Computed values

formula, symmetry, case, method, electron affinity [eV]
Si2CSn, Fmm2, "(100) surface, 9.2 Å film", r2SCAN, 4.19